SevenNet-l3i5 (machine-learned potential) predicts that monoclinic ZrW2VSi4 in Pm, no. 6 has a lowest optical-branch frequency at the BZ center (negative for an imaginary mode) of 83.43 1/cm. LDA predicts that K2InGaSe4 in I-42m has a lowest optical-branch frequency at the BZ center (negative for an imaginary mode) of 69.83 1/cm. PBE gives Sr2SiN2Cl2 in C2/m a lowest optical-branch frequency at the BZ center (negative for an imaginary mode) of 77.87 1/cm, a mean high-frequency relative permittivity of 3.542 and a polarization-averaged long-wavelength refractive index of 1.882. PBE+D3(BJ) predicts that trigonal HfSnS4 in P-3m1, no. 164 has a lowest optical-branch frequency at the BZ center (negative for an imaginary mode) of 24.20 1/cm, a mean high-frequency relative permittivity of 8.254 and a polarization-averaged long-wavelength refractive index of 2.873. SevenNet-0 (machine-learned potential) predicts that hexagonal ordered CdS0.5Se0.5 in P-6m2, no. 187 has a lowest optical-branch frequency at the BZ center (negative for an imaginary mode) of 49.37 1/cm. PET-OMAD-S+D3(BJ) (machine-learned potential) gives rhombohedral ordered In0.5Al0.5P0.5As0.5 in R3m, no. 160 ((0001) in-plane biaxial strain of +2%, no out-of-plane cell relaxation) a lowest optical-branch frequency at the BZ center (negative for an imaginary mode) of 62.51 1/cm. PBEsol gives K4HgAs2 in R-3m a lowest optical-branch frequency at the BZ center (negative for an imaginary mode) of 36.60 1/cm. PET-OMat-S (machine-learned potential) predicts that orthorhombic InAl2NAs2 in Imm2, no. 44 has a lowest optical-branch frequency at the BZ center (negative for an imaginary mode) of 64.34 1/cm. MACE-MPA-0 (machine-learned potential) predicts that tetragonal Ga2AlC2 in I4/mmm, no. 139 (remark: doubtful: it relaxed to a cell whose proportions differ from the given one's by over 8%) has a lowest optical-branch frequency at the BZ center (negative for an imaginary mode) of -155.8 1/cm. PBE predicts that a two-dimensional crystal of ordered InSe0.5S0.5 has a lowest optical-branch frequency at the BZ center (negative for an imaginary mode) of 39.81 1/cm. PBEsol predicts that Al6P5As in P-4m2 (at 2 GPa) has a lowest optical-branch frequency at the BZ center (negative for an imaginary mode) of 75.03 1/cm. PET-OMat-S (machine-learned potential) gives monoclinic Zn6S2Se3Te in Cm, no. 8 a lowest optical-branch frequency at the BZ center (negative for an imaginary mode) of 45.32 1/cm. LDA gives AlN (+1% axial strain in the [11-20] direction) a lowest optical-branch frequency at the BZ center (negative for an imaginary mode) of 238.7 1/cm. r2SCAN gives tetragonal ordered Zr0.5Hf0.5N in P4/mmm, no. 123 a lowest optical-branch frequency at the BZ center (negative for an imaginary mode) of 175.2 1/cm. PBEsol+D3 gives tetragonal ordered Ga0.75Al0.25As in I-42m, no. 121 (+3% axial strain in the [100] direction) a lowest optical-branch frequency at the BZ center (negative for an imaginary mode) of 74.05 1/cm. r²SCAN+D3(BJ)-ATM predicts that K5CuSb2 in R-3m has a lowest optical-branch frequency at the BZ center (negative for an imaginary mode) of 38.94 1/cm, a mean high-frequency relative permittivity of 5.734 and a polarization-averaged long-wavelength refractive index of 2.394.